Computed values

PBE0-D3(BJ) gives gaseous [CuH]2 a shortest Cu-H distance (centre to ligand) of 1.509 Å, a longest Cu-H distance (centre to ligand) of 1.638 Å, an intrinsic atomic orbital charge on the central Cu of 0.32 e, a Bader charge on the central Cu of 0.25 e and a distance between the two central atoms of 2.345 Å.